First-principles data

According to DFT-r2SCAN, a neutral V_N center (next to 3 Ga and 1 In) in In₂Ga₄N₅As [P3, #143] (36-atom cell, chemical potentials of the pure elements) has a formation energy of 3.26 eV.
According to DFT-HSE06, a neutral Arᵢ center in BaH₂O₇Br₂ [C2/c, #15] (24-atom cell, chemical potentials of the pure elements) has a formation energy of 1.18 eV.
At the MS-PBEl level, a neutral Pb_I center (site 1 of 3) in Pb₄AsI₅ [P1̄, #2] (30-atom cell, chemical potentials of the pure elements) (remark: doubtful: it includes the strain energy of another functional's geometry) shows a formation energy of 2.46 eV.
According to DFT-PBEsol, a neutral vanadium antisite on the Pd site in VPt₆Pd [P4/mmm, #123] (32-atom cell, chemical potentials of the pure elements) has a formation energy of -1.47 eV.
At the r²SCAN+SOC level, a neutral Y-on-Pt antisite (5-fold site) in Y2Pt3CuGe4 [P-4m2] (30-atom cell, from the pure elements) (remark: doubtful: it includes the strain energy of another functional's geometry) shows a formation energy of 2.88 eV.
According to PET-OMat-S (machine-learned potential), a neutral Hᵢ center in NaSrLaBr₆ [P3, #143] (27-atom cell, chemical potentials of the pure elements) has a formation energy of 2.22 eV.
According to DFT-PBEsol, a neutral Sc_Al center in ordered Sc₀.₂₅Ga₀.₅Al₀.₂₅N [P4̄m2, #115] (32-atom cell, chemical potentials of the pure elements) has a formation energy of 0.05 eV.
At the PET-MAD-S 1.6 (machine-learned potential) level, a neutral Te_Se center in PbCd₃SeTe₃ [Pmm2, #25] (32-atom cell, chemical potentials of the pure elements) shows a formation energy of 0.39 eV.
At the SOGGA11 level, a neutral V_I center (1-fold site) in MnI₄ [P1̄, #2] (30-atom cell, Mn-rich growth conditions) (remark: doubtful: it includes the strain energy of another functional's geometry) shows a formation energy of -1.34 eV.
At the DFT-HSE06 level, a neutral V_Ag center in Ba₄Ag₂Ga [R3̄m, #166] (28-atom cell, chemical potentials of the pure elements) (remark: doubtful: it includes the strain energy of another functional's geometry) shows a formation energy of 0.64 eV.
According to DFT-PBEsol, a neutral Ga_Rh center (site 3 of 3) in Y₆Rh₅Ga [C2/m, #12] (24-atom cell, chemical potentials of the pure elements) has a formation energy of 0.37 eV.
According to DFT (LDA), a neutral Se_Te center (site 2 of 3) in ordered KSbSe₀.₅Te₁.₅ [P1, #1] (32-atom cell, chemical potentials of the pure elements) has a formation energy of -0.38 eV.